Task: estimate the r2SCAN+D3(BJ) result for NbRe$_2$S$_3$Se$_3$ (P3m1).
Answer: formation energy from the elements -0.6 eV/atom

Q: What does N12 give for Ni5Te8 (C2/m) (remark: doubtful: it includes the strain energy of another functional's geometry)?
A: The formation energy from the elements is -0.3 eV/atom.